In2SeS (Imm2), sheet, 2 layers | HSE06+D3(BJ) | theoretical minimum vertical band gap: 2.072 eV | direction-averaged hole mass m_h (harmonic mean): 4.049 m_0
hexagonal PRbZn (#194), (11-20) surface plane, film thickness 10.1 Å | r2SCAN+D4 | theoretical minimum vertical band gap: 1.547 eV
SrSeO4 (I41/a), (001) surface, 9.1 Å film | HSE06 hybrid DFT | theoretical minimum vertical band gap: 5.804 eV
monoclinic Ge2PtS2Te2 (#12), 2D sheet, 2 layers thick | HSE06+D3 | theoretical minimum vertical band gap: 1.468 eV
monoclinic As3B2In2Sb (#8), (0 1 0) surface plane, film thickness 7.4 Å | HSE06 hybrid DFT | theoretical minimum vertical band gap: 1.264 eV
orthorhombic Cd5Se2Te3 (#44), (1 0 0) surface plane, film thickness 6.7 Å | HSE06 hybrid DFT | theoretical minimum vertical band gap: 2.247 eV
monoclinic BaO3Ti (#11), (0 0 1) surface plane, film thickness 12.6 Å | DFT (PBEsol) | theoretical minimum vertical band gap: 3.725 eV [observed: bulk BaO3Ti (P4mm): smallest direct gap = 3.05 eV (298 K, optical absorption)]
trigonal Al2MoN4W (#156), (11-20) surface plane, film thickness 4.5 Å | r2SCAN+SOC | theoretical minimum vertical band gap: 0.183 eV
monoclinic K2O7W2 (#14) | HSE12s | theoretical minimum vertical band gap: 4.562 eV
monoclinic Pb7Se6Te (#12), (1 0 0) surface plane, film thickness 13.6 Å | HISS | theoretical minimum vertical band gap: 1.484 eV
monoclinic GeO6Si2 (#15), (0 1 0) surface plane, film thickness 11.1 Å | HSE06 hybrid DFT | theoretical minimum vertical band gap: 4.595 eV
NaGeP (P63mc), (11-20) surface, 5.4 Å film | HISS | theoretical minimum vertical band gap: 1.933 eV
rhombohedral Cr2O11Ta2 (#166), 2D sheet, 1L | N12-SX | theoretical minimum vertical band gap: 3.278 eV
rhombohedral CaIMgSb (#166), 2D sheet, 2 layers thick | rMS-RPBEl | theoretical minimum vertical band gap: 2.384 eV
trigonal AlAsInSb (#156), (11-20) surface plane, film thickness 8.6 Å | HISS+SOC | theoretical minimum vertical band gap: 1.992 eV
orthorhombic HMgN (#40), (1 1 0) surface plane, film thickness 7.0 Å | HSE06 hybrid DFT | theoretical minimum vertical band gap: 3.323 eV
monoclinic Sb2Te5 (#12), 2D sheet, 3 layers thick | HSE06+D3(BJ) | theoretical minimum vertical band gap: 0.883 eV
orthorhombic CdPb4S5 (#71), (0 0 1) surface plane, film thickness 10.3 Å | HSE06 hybrid DFT | theoretical minimum vertical band gap: 0.782 eV
tetragonal BaCuFS (#129), (1 0 0) surface plane, film thickness 16.1 Å | r2SCAN+D4+SOC | theoretical minimum vertical band gap: 2.000 eV [observed: BaCuFS (P4/nmm): band gap = 3.2 eV (298 K, bulk sample, undoped)]
orthorhombic P2PdRb2 (#63) | r2SCAN meta-GGA | theoretical minimum vertical band gap: 1.358 eV
In2Al3P5 (R3m), (11-20) surface, 8.0 Å film | revTPSS | theoretical minimum vertical band gap: 1.658 eV
cubic BiPtS (#198), (0 0 1) surface plane, film thickness 12.6 Å | HSE06 hybrid DFT (remark: doubtful) | theoretical minimum vertical band gap: 0.403 eV
orthorhombic Ca2MgO3 (#71), (0 0 1) surface plane, film thickness 9.8 Å | GW (G₀W₀@PBEsol) (remark: doubtful) | theoretical minimum vertical band gap: 3.758 eV
Hf2SnSe5Te (Cm), sheet, 2 layers | HSE06+D3 | theoretical minimum vertical band gap: 1.183 eV